| Formula | Symmetry | Case | Functional | Result |
|---|---|---|---|---|
| As1 B2 Sb1 | P-4m2, tetragonal | biaxially strained by -2.25% in the (001) plane | PET-OMAD-S+D3(BJ) (machine-learned potential) | strain energy 11.39 meV/atom; direction-averaged in-plane stress σ_ip (positive for tension) -5.498 GPa |
| tetragonal calcium dicarbide | - | uniaxially strained by +3% along [110], zero transverse strain | PBEsol+D3 | strain energy 4.386 meV/atom; uniaxial stress (tension positive) 2.881 GPa |
| BN (boron nitride) | P-6m2, hexagonal | biaxially strained by -1.5% in the (0001) plane | optB88-vdW | strain energy 14.30 meV/atom; direction-averaged in-plane stress σ_ip (positive for tension) -17.42 GPa |
| Mg2Si | Fm-3m | -2.25% biaxial strain in the (001) plane | SevenNet-l3i5 (machine-learned potential) | strain energy 6.670 meV/atom; direction-averaged in-plane stress σ_ip (positive for tension) -2.264 GPa |